Simulation summary

According to r2SCAN, ZrPdCuIn (F-43m, #216) has a permittivity at 633 nm (ε1) of -0.48 and a permittivity at 633 nm (ε2) of 14.
According to r2SCAN, Ir2In2Ga (Immm, #71) has a permittivity at 633 nm (ε1) of -3.6 and a permittivity at 633 nm (ε2) of 8.6.
According to r2SCAN, Mn2GaC (R3m) has a permittivity at 633 nm (ε1) of 7.2 and a permittivity at 633 nm (ε2) of 26.
At the r2SCAN+rVV10 level, NbW3Te6Se2 (Pmm2, #25) shows a permittivity at 633 nm (ε1) of 19 and a permittivity at 633 nm (ε2) of 9.5.
At the r2SCAN level, VRh4Pt (Cmmm, #65) shows a permittivity at 633 nm (ε1) of -27 and a permittivity at 633 nm (ε2) of 46.
According to r2SCAN, Ca3Ni2Cu2P4 (P-3m1, #164) has a permittivity at 633 nm (ε1) of 0.29 and a permittivity at 633 nm (ε2) of 11.
At the r2SCAN level, La3Mg3Ir2Au (P-62m, #189) shows a permittivity at 633 nm (ε1) of -4.1 and a permittivity at 633 nm (ε2) of 21.
At the r2SCAN level, Mg3In (P63/mmc) shows a permittivity at 633 nm (ε1) of -30 and a permittivity at 633 nm (ε2) of 22.